First-principles data

At the DFT (r2SCAN) level, the (10-1) surface of Ti3SnO8 [Pm] shows a surface formation energy of 0.73 J/m².